PBE gives VNiZn [Imm2] an E_form of -0.06 eV/atom.
PBE predicts that B2 FeCo [Pm3̄m] (remark: doubtful: it includes the strain energy of another functional's geometry) has an E_form of -0.05 eV/atom.
AM05 predicts that Hf2Zr2NbO10 [R-3m] (remark: doubtful: it includes the strain energy of another functional's geometry) has an E_form of -3.27 eV/atom.
PBE predicts that PtRuNi₂Si₄ [Pm] has an E_form of -0.57 eV/atom.
PBE+U predicts that NaLi₂VO₄ [Pmn2₁] has an E_form of -2.45 eV/atom.
PBE predicts that BaCaZr2O6 [P4/mmm] has an E_form of -3.22 eV/atom.
WC gives V3Mn3Sn2 [P-6m2] (remark: doubtful: it includes the strain energy of another functional's geometry) an E_form of -0.01 eV/atom.
PBE gives CdFe₄P₄S [I4/mmm] (remark: doubtful: it includes the strain energy of another functional's geometry) an E_form of 0.15 eV/atom.
SevenNet-0 (machine-learned potential) gives Y₃NbO₇ [Cmmm] an E_form of -3.27 eV/atom.
PBE predicts that LiSb₂NbO₆ [P4mm] (remark: doubtful: it includes the strain energy of another functional's geometry) has an E_form of -1.61 eV/atom.
PBE predicts that CdMg₄SSe₄ [Imm2] has an E_form of -1.14 eV/atom.
PBE predicts that CoPt2Cu [I-4m2] (remark: doubtful: it includes the strain energy of another functional's geometry) has an E_form of -0.02 eV/atom.
PET-OMat-S (machine-learned potential) gives AsAl2BN4 [Pm] an E_form of -0.54 eV/atom.
rev-vdW-DF2 gives NbSiCSn [R3m] an E_form of 0.54 eV/atom.
PBEsol gives Zn₂SSe [P3m1] (remark: doubtful: it includes the strain energy of another functional's geometry) an E_form of -0.72 eV/atom.
r2SCAN gives Cu₂InAlO₅ [P6₃/mmc] an E_form of -1.61 eV/atom.
AM05 predicts that NiC [Fm-3m] has an E_form of 1.04 eV/atom.
PBE predicts that Ca₃LaFe₈ [P4̄m2] has an E_form of 0.43 eV/atom.
PBE+SOC gives SbPbS₂ [P6₃/mmc] (remark: doubtful: it includes the strain energy of another functional's geometry) an E_form of -0.03 eV/atom.
PBE+U predicts that Cs₄Rb₂Mn₂O₅ [C2/m] has an E_form of -1.48 eV/atom.
r2SCAN gives MoReS₂Se₂ [P3m1] (remark: doubtful: it includes the strain energy of another functional's geometry) an E_form of -0.52 eV/atom.
SCAN gives GaAlAs₂ [P3m1] an E_form of -0.48 eV/atom.
LAK predicts that Pb₂SnTiO₆ [R3m] has an E_form of -2.21 eV/atom.
TPSS predicts that Ge₃SiC₂ [P3m1] (remark: doubtful: it includes the strain energy of another functional's geometry) has an E_form of 0.32 eV/atom.
MACE-MPA-0 (machine-learned potential) predicts that AgLiTa2S6 [Cmmm] has an E_form of -0.62 eV/atom.
r2SCAN gives Sn₂Si₄CGe₅ [P3m1] an E_form of 0.30 eV/atom.
rSCAN predicts that MgCd₂ZnSe₄ [P3m1] (remark: doubtful: it includes the strain energy of another functional's geometry) has an E_form of -0.93 eV/atom.
PW91 predicts that WTi₃Si₄ [Pmm2] (remark: doubtful: it includes the strain energy of another functional's geometry) has an E_form of -0.36 eV/atom.
PBE gives infinite-layer SrFeO₂ an E_form of -1.94 eV/atom.
r2SCAN gives HfSn₃S₈ [R3̄m] an E_form of -0.78 eV/atom.
PBE+D3 gives InGaTe₂ [P6₃mc] (remark: doubtful: it includes the strain energy of another functional's geometry) an E_form of -0.32 eV/atom.
LDA gives AuCuSn₂ [R3̄] an E_form of -0.14 eV/atom.